| Compound | Space group | Method | Remark | Hole conductivity effective mass (directional harmonic mean) [m_0] |
|---|---|---|---|---|
| Ge4Te3S | #160 | DFT (PBE) | doubtful: the gap is so narrow that the bands may be inverted | 0.059 |